## a-HfO2 with 6.7 surface OH sites per nm², band of the torsion of OH bonded to Hf (one mode per cell) at the reacting site before the step O-H* + MoO2Cl2 → O-MoO2Cl* + HCl, 1.2 nm² cell
rev-vdW-DF2 results
remark: not checked against measurements; one small patch, and a learned potential made the glass
infrared intensity (per cell, field normal to the surface): 30 km/mol

## amorphous oxide of In and Zn in the atomic ratio 1:1, In atom (bonded to 6 O; 2.50 Å from the defect) at an O vacancy with one H 4.1 Å away (charge -1; as H on metal; the missing O was bonded to 2 In and 2 Zn; the metals nearest to the vacant site are Zn at 1.6 Å, In at 1.8 Å, In at 2.5 Å, In at 3.1 Å and Zn at 3.3 Å)
r2SCAN results
remark: not checked against measurements; a learned potential made the glass; metals trap two of the electrons, and in HSE06 such forms are almost never as stable as charge +1; without the cell's charged background, about 0.2 eV higher per unit of positive charge; with the core hole its sign may differ
initial-state In 1s binding-energy shift (relative to its element's mean in the defect-free film): -0.17 eV
initial-state In 1s binding-energy shift (relative to the same atom without the defect): 0.23 eV

## S diffusion along the bcc Mo Σ3[1-10](112) STGB
r2SCAN results
remark: this method missed its lab check
activation energy including any defect formation (along [1-10]): 2.30 eV
activation energy including any defect formation (along [11-1]): 2.38 eV
activation energy in the easiest direction minus the bulk's: -0.59 eV
activation energy in the easiest direction minus the bulk's, plus the segregation energy: -1.26 eV

## substitutional H on an O site in amorphous tin zinc oxide (Sn/Zn = 1/2)
r2SCAN results
remark: a learned potential made the glass; not checked against measurements; leaves out levels buried in the valence band; some of its traps are shallow in r2SCAN, and may ionise in a larger cell
standard deviation over sites of the filled Kohn-Sham defect level (charge -1): 0.43 eV